First-principles data

crystal & symmetry & case & method & Seebeck coefficient at 600 K and a carrier concentration of 1e+18 cm⁻³ [μV/K] & Seebeck coefficient at 600 K and a carrier concentration of 1e+19 cm⁻³ [μV/K] & Seebeck coefficient at 600 K and a carrier concentration of 1e+20 cm⁻³ [μV/K] \\
\hline
ordered Mg0.5Zn0.5Te & P-4m2, tetragonal & conduction-band electrons & r2SCAN with spin–orbit coupling & -384 & -209 & -112 \\